{"compound": "Mg16ZnAl12", "space_group": "I-43m, #217", "method": "phonons alone in r²SCAN, at 300 K", "electron mean free path λ at 300 K (r2SCAN, with any SOC correction) [nm]": 10.8, "resistivity due to electron-phonon scattering at 300 K [μΩ cm]": 18.55}
{"compound": "Sc3TlO", "space_group": "Pm-3m", "method": "the Boltzmann equation for a metal (on r²SCAN's electron-phonon coupling, with PBEsol's spin-orbit correction)", "electron mean free path λ at 300 K (r2SCAN, with any SOC correction) [nm]": 4.5, "r2SCAN electron-phonon resistivity at 300 K, SOC-corrected where applicable [μΩ cm]": 34.84, "ρ(300 K) for 8 nm × 8 nm wire (r2SCAN, SOC-corrected where applicable) [μΩ cm]": 47.5, "electron Drude lifetime τ_D at T = 300 K from r2SCAN, with spin–orbit correction if any [fs]": 12.0, "resistivity anisotropy ρ_max/ρ_min (r2SCAN, with any spin-orbit correction)": 1.00, "electrical resistivity due to phonon scattering at 300 K in the direction of highest conductivity (r²SCAN plus any spin-orbit coupling correction) [μΩ cm]": 34.84}
{"compound": "BiTeSe4", "space_group": "P2/m", "method": "the Boltzmann equation for a metal (on r²SCAN's electron-phonon coupling, with PBEsol's spin-orbit correction)", "electron mean free path λ at 300 K (r2SCAN, with any SOC correction) [nm]": 2.5, "r2SCAN electron-phonon resistivity at 300 K, SOC-corrected where applicable [μΩ cm]": 133.41, "ρ(300 K) for 8 nm × 8 nm wire (r2SCAN, SOC-corrected where applicable) [μΩ cm]": 156.2, "electron Drude lifetime τ_D at T = 300 K from r2SCAN, with spin–orbit correction if any [fs]": 5.7, "maximum-to-minimum directional resistivity ratio": 1.17, "phonon-limited resistivity along the most conductive direction at 300 K [μΩ cm]": 122.21}
{"compound": "W2AlB2", "space_group": "P4/mbm, #127", "method": "the Boltzmann equation for a metal (on r²SCAN's electron-phonon coupling, with PBEsol's spin-orbit correction)", "electron mean free path λ at 300 K (r2SCAN, with any SOC correction) [nm]": 8.6, "r2SCAN electron-phonon resistivity at 300 K, SOC-corrected where applicable [μΩ cm]": 16.41, "ρ(300 K) for 8 nm × 8 nm wire (r2SCAN, SOC-corrected where applicable) [μΩ cm]": 19.0, "electron Drude lifetime τ_D at T = 300 K from r2SCAN, with spin–orbit correction if any [fs]": 14.8, "maximum-to-minimum directional resistivity ratio": 2.49, "phonon-limited resistivity along the most conductive direction at 300 K [μΩ cm]": 9.86}
{"compound": "Zr2MoIn", "space_group": "P4/mmm", "method": "phonons alone in r²SCAN, at 300 K", "electron mean free path λ at 300 K (r2SCAN, with any SOC correction) [nm]": 5.6, "resistivity due to electron-phonon scattering at 300 K [μΩ cm]": 34.82}
{"compound": "PdBr", "space_group": "R-3m", "method": "phonons alone in r²SCAN, at 300 K", "electron mean free path λ at 300 K (r2SCAN, with any SOC correction) [nm]": 4.0, "r2SCAN electron-phonon resistivity at 300 K, SOC-corrected where applicable [μΩ cm]": 125.31}
{"compound": "ScVO", "space_group": "P4/nmm", "method": "phonons alone in r²SCAN, at 300 K", "electron mean free path λ at 300 K (r2SCAN, with any SOC correction) [nm]": 10.5, "resistivity due to electron-phonon scattering at 300 K [μΩ cm]": 15.34}
{"compound": "Li4Pd3Cu2", "space_group": "P-1, #2", "method": "phonons alone in r²SCAN, at 300 K", "electron mean free path λ at 300 K (r2SCAN, with any SOC correction) [nm]": 21.2, "r2SCAN electron-phonon resistivity at 300 K, SOC-corrected where applicable [μΩ cm]": 7.71}
{"compound": "CaHg2", "space_group": "P6/mmm, #191", "method": "the Boltzmann equation for a metal (on r²SCAN's electron-phonon coupling, with PBEsol's spin-orbit correction)", "electron mean free path λ at 300 K (r2SCAN, with any SOC correction) [nm]": 6.7, "r2SCAN electron-phonon resistivity at 300 K, SOC-corrected where applicable [μΩ cm]": 26.93, "ρ(300 K) for 8 nm × 8 nm wire (r2SCAN, SOC-corrected where applicable) [μΩ cm]": 31.4, "electron mean free time in the Drude model at 300 K [fs]": 7.67, "resistivity anisotropy ρ_max/ρ_min (r2SCAN, with any spin-orbit correction)": 1.50, "electrical resistivity due to phonon scattering at 300 K in the direction of highest conductivity (r²SCAN plus any spin-orbit coupling correction) [μΩ cm]": 20.94}
{"compound": "Mg3Ag4", "space_group": "I4/mmm", "method": "phonons alone in r²SCAN, at 300 K", "electron mean free path λ at 300 K (r2SCAN, with any SOC correction) [nm]": 22.0, "r2SCAN electron-phonon resistivity at 300 K, SOC-corrected where applicable [μΩ cm]": 4.65}
{"compound": "HfAs", "space_group": "P213, #198", "method": "the Boltzmann equation for a metal (on r²SCAN's electron-phonon coupling, with PBEsol's spin-orbit correction)", "electron mean free path λ at 300 K (r2SCAN, with any SOC correction) [nm]": 7.7, "r2SCAN electron-phonon resistivity at 300 K, SOC-corrected where applicable [μΩ cm]": 22.42, "ρ(300 K) for 8 nm × 8 nm wire (r2SCAN, SOC-corrected where applicable) [μΩ cm]": 37.3, "electron Drude lifetime τ_D at T = 300 K from r2SCAN, with spin–orbit correction if any [fs]": 11.6, "resistivity anisotropy ρ_max/ρ_min (r2SCAN, with any spin-orbit correction)": 1.00, "electrical resistivity due to phonon scattering at 300 K in the direction of highest conductivity (r²SCAN plus any spin-orbit coupling correction) [μΩ cm]": 22.42}
{"compound": "NaCu3As2", "space_group": "C2/m", "method": "phonons alone in r²SCAN, at 300 K", "electron mean free path λ at 300 K (r2SCAN, with any SOC correction) [nm]": 9.0, "r2SCAN electron-phonon resistivity at 300 K, SOC-corrected where applicable [μΩ cm]": 25.34}
{"compound": "YNi2Ge3", "space_group": "I4/mmm", "method": "phonons alone in r²SCAN, at 300 K", "electron mean free path λ at 300 K (r2SCAN, with any SOC correction) [nm]": 4.7, "resistivity due to electron-phonon scattering at 300 K [μΩ cm]": 31.08}
{"compound": "RhZn", "space_group": "Pm-3m", "method": "phonons alone in r²SCAN, at 300 K", "electron mean free path λ at 300 K (r2SCAN, with any SOC correction) [nm]": 17.2, "resistivity due to electron-phonon scattering at 300 K [μΩ cm]": 4.70}
{"compound": "LaHfRh", "space_group": "P4/nmm, #129", "method": "the Boltzmann equation for a metal (on r²SCAN's electron-phonon coupling, with PBEsol's spin-orbit correction)", "electron mean free path λ at 300 K (r2SCAN, with any SOC correction) [nm]": 3.1, "resistivity due to electron-phonon scattering at 300 K [μΩ cm]": 40.25, "ρ(300 K) for 8 nm × 8 nm wire (r2SCAN, SOC-corrected where applicable) [μΩ cm]": 37.1, "electron Drude lifetime τ_D at T = 300 K from r2SCAN, with spin–orbit correction if any [fs]": 6.6, "resistivity anisotropy ρ_max/ρ_min (r2SCAN, with any spin-orbit correction)": 1.75, "electrical resistivity due to phonon scattering at 300 K in the direction of highest conductivity (r²SCAN plus any spin-orbit coupling correction) [μΩ cm]": 28.74}
{"compound": "MgPd2Sb", "space_group": "Fm-3m, #225", "method": "the Boltzmann equation for a metal (on r²SCAN's electron-phonon coupling, with PBEsol's spin-orbit correction)", "electron mean free path λ at 300 K (r2SCAN, with any SOC correction) [nm]": 4.5, "r2SCAN electron-phonon resistivity at 300 K, SOC-corrected where applicable [μΩ cm]": 31.32, "ρ(300 K) for 8 nm × 8 nm wire (r2SCAN, SOC-corrected where applicable) [μΩ cm]": 48.6, "electron mean free time in the Drude model at 300 K [fs]": 4.62, "resistivity anisotropy ρ_max/ρ_min (r2SCAN, with any spin-orbit correction)": 1.00, "electrical resistivity due to phonon scattering at 300 K in the direction of highest conductivity (r²SCAN plus any spin-orbit coupling correction) [μΩ cm]": 31.32}
{"compound": "TiWB2", "space_group": "Amm2", "method": "the Boltzmann equation for a metal (on r²SCAN's electron-phonon coupling, with PBEsol's spin-orbit correction)", "electron mean free path λ at 300 K (r2SCAN, with any SOC correction) [nm]": 18.1, "resistivity due to electron-phonon scattering at 300 K [μΩ cm]": 12.83, "ρ(300 K) for 8 nm × 8 nm wire (r2SCAN, SOC-corrected where applicable) [μΩ cm]": 28.0, "electron Drude lifetime τ_D at T = 300 K from r2SCAN, with spin–orbit correction if any [fs]": 28.6, "resistivity anisotropy ρ_max/ρ_min (r2SCAN, with any spin-orbit correction)": 1.58, "electrical resistivity due to phonon scattering at 300 K in the direction of highest conductivity (r²SCAN plus any spin-orbit coupling correction) [μΩ cm]": 11.14}
{"compound": "PtZn2Ga", "space_group": "P63/mmc", "method": "the Boltzmann equation for a metal (on r²SCAN's electron-phonon coupling, with PBEsol's spin-orbit correction)", "electron mean free path λ at 300 K (r2SCAN, with any SOC correction) [nm]": 10.4, "resistivity due to electron-phonon scattering at 300 K [μΩ cm]": 14.33, "ρ(300 K) for 8 nm × 8 nm wire (r2SCAN, SOC-corrected where applicable) [μΩ cm]": 22.8, "electron Drude lifetime τ_D at T = 300 K from r2SCAN, with spin–orbit correction if any [fs]": 9.7, "resistivity anisotropy ρ_max/ρ_min (r2SCAN, with any spin-orbit correction)": 3.02, "electrical resistivity due to phonon scattering at 300 K in the direction of highest conductivity (r²SCAN plus any spin-orbit coupling correction) [μΩ cm]": 11.13}
{"compound": "ordered Hf0.5Zr0.5N", "space_group": "P4/mmm, #123", "method": "the Boltzmann equation for a metal (on r²SCAN's electron-phonon coupling, with PBEsol's spin-orbit correction)", "electron mean free path λ at 300 K (r2SCAN, with any SOC correction) [nm]": 4.6, "resistivity due to electron-phonon scattering at 300 K [μΩ cm]": 15.51, "ρ(300 K) for 8 nm × 8 nm wire (r2SCAN, SOC-corrected where applicable) [μΩ cm]": 21.8, "electron Drude lifetime τ_D at T = 300 K from r2SCAN, with spin–orbit correction if any [fs]": 3.9, "resistivity anisotropy ρ_max/ρ_min (r2SCAN, with any spin-orbit correction)": 1.00, "electrical resistivity due to phonon scattering at 300 K in the direction of highest conductivity (r²SCAN plus any spin-orbit coupling correction) [μΩ cm]": 15.46}
{"compound": "Sc4TiN4", "space_group": "I4/m, #87", "method": "phonons alone in r²SCAN, at 300 K", "electron mean free path λ at 300 K (r2SCAN, with any SOC correction) [nm]": 7.8, "r2SCAN electron-phonon resistivity at 300 K, SOC-corrected where applicable [μΩ cm]": 30.54}
{"compound": "Zr6N5", "space_group": "C2/m", "method": "phonons alone in r²SCAN, at 300 K", "electron mean free path λ at 300 K (r2SCAN, with any SOC correction) [nm]": 4.2, "resistivity due to electron-phonon scattering at 300 K [μΩ cm]": 42.47}
{"compound": "B20 RhGe", "space_group": "P213", "method": "phonons alone in r²SCAN, at 300 K", "electron mean free path λ at 300 K (r2SCAN, with any SOC correction) [nm]": 12.2, "r2SCAN electron-phonon resistivity at 300 K, SOC-corrected where applicable [μΩ cm]": 56.57}
{"compound": "ScNi4As2", "space_group": "P42/mnm, #136", "method": "phonons alone in r²SCAN, at 300 K", "electron mean free path λ at 300 K (r2SCAN, with any SOC correction) [nm]": 5.4, "r2SCAN electron-phonon resistivity at 300 K, SOC-corrected where applicable [μΩ cm]": 35.60}
{"compound": "PdPtTe3", "space_group": "R-3m, #166", "method": "the Boltzmann equation for a metal (on r²SCAN's electron-phonon coupling, with PBEsol's spin-orbit correction)", "electron mean free path λ at 300 K (r2SCAN, with any SOC correction) [nm]": 7.6, "r2SCAN electron-phonon resistivity at 300 K, SOC-corrected where applicable [μΩ cm]": 35.16, "ρ(300 K) for 8 nm × 8 nm wire (r2SCAN, SOC-corrected where applicable) [μΩ cm]": 45.8, "electron Drude lifetime τ_D at T = 300 K from r2SCAN, with spin–orbit correction if any [fs]": 11.8, "maximum-to-minimum directional resistivity ratio": 3.06, "phonon-limited resistivity along the most conductive direction at 300 K [μΩ cm]": 27.28}